Crystal; Method; Remark; Minimum energy thermochemically required for the reaction at 0 K [eV]
reaction RuHCl(g) + e⁻ → RuCl(g) + H⁻(g); r²SCAN-D4//ωB97X-D3(BJ); "not checked against measurements; a ground state's spin is unsure"; 1.90
the gas-phase dissociative ionization e⁻ + VOBr → VO + Br⁺ + 2 e⁻; B2GP-PLYP-D3(BJ)//ωB97X-D3(BJ); not checked against measurements; 15.52